DFT results

We ran RPBE//rev-vdW-DF2 on HI decomposition (HI* → H* + I*) over Br-modified Mo(110) with 6.2 Br adatoms per nm² (simulation cell of 1.12 nm² in the surface plane) (remark: the saddle is mainly another motion than the bond's breaking) and found that its reverse barrier referenced to the products adsorbed separately is 2.22 eV.